Calculated properties

crystal	symmetry	functional	result
TiTa2Pt	#40	DFT-r2SCAN	EFG tensor eigenvalue V_zz for Ti 0.89 ×10²¹ V/m²; titanium electric field gradient (EFG) asymmetry parameter 0.93; size of the Ti NMR quadrupolar coupling C_Q 5.34 MHz; highest NQR transition frequency for Ti 1.04 MHz
Sr2PdAl7	#115	DFT-r2SCAN	N_4d(E_F) of Sr in states/(eV·Sr atom) 0.39; N_4d(E_F) of Pd in states/(eV·Pd atom) 0.20; N_3p(E_F) of Al in states/(eV·Al atom) 0.28
Ni4Zn8In	#139	DFT-r2SCAN	unscreened plasma energy of the conduction electrons 6.42 eV; lowest of the three principal unscreened plasma energies 4.73 eV; lowest volume plasmon energy E_p 12.71 eV; plasmonic figure of merit −ε′/ε″ at 633 nm 0.12; solar absorptance of an opaque sample 34 %; visible light transmittance of a 10 nm film 26 %
Ca4AuSn3	#123	DFT-r2SCAN	λ_dip (reflectance) 450 nm; reflectance at the local minimum of the reflection spectrum 39 %
Fe5(TeO3)6Cl2	#1	r2SCAN+U+rVV10	average QTAIM charge of Fe 1.89 e; average QTAIM charge of Te 2.39 e; average QTAIM charge of Cl -0.70 e; average QTAIM charge of O -1.24 e
GaTaVO6	P42nm	r2SCAN+U	3d orbital population per V atom (occupied states) 2.9; V 3d-band center vs. VBM (occupied states) -3.06 eV; 2p orbital population per O atom (occupied states) 4.9; O 2p-band center vs. VBM (occupied states) -3.28 eV
La2NiRuO6	R-3	r2SCAN+U	5d orbital population per La atom (occupied states) 1.1; La 5d-band center vs. VBM (occupied states) -4.39 eV; 4f orbital population per La atom (occupied states) 0.2; La 4f-band center vs. VBM (occupied states) -3.40 eV; 3d orbital population per Ni atom (occupied states) 8.2; Ni 3d-band center vs. VBM (occupied states) -4.06 eV
Sc3Rh3GeAs2	#189	DFT-r2SCAN	average interband ε₂ between 800 and 2500 nm 11
SrZnF6	P-1	DFT-r2SCAN	effective electron mass at 14° to the a direction 1.4 mₑ; effective mass of electrons at an angle of 21° to the crystallographic b axis 3.8 mₑ; electron effective mass at 21° from the normal to the ab plane 22 mₑ
Ag3TiS4	#215	r2SCAN+rVV10	highest NQR transition frequency for S 6.25 MHz
Ag2Ta2O3F6	#19	DFT-r2SCAN	average QTAIM charge of Ag 0.84 e; average QTAIM charge of Ta 3.16 e; average QTAIM charge of O -1.21 e; average QTAIM charge of F -0.73 e
Zr4PdSi	#124	DFT-r2SCAN	logarithmic derivative of the magnetic moment with respect to volume 2.24; K 129 GPa